Compound	Symmetry	Case	Theory	Remark	Result
PbMnBr4	P2/m	-	SevenNet-0+D3(BJ) (machine-learned potential)	without LO-TO splitting	highest-frequency Γ mode without LO–TO splitting 170 1/cm
Cu2Bi2O2SSe	P4mm	ultrathin sheet, 1 monolayer	LDA	doubtful: it includes the strain energy of another functional's geometry	E_form -0.50 eV per atom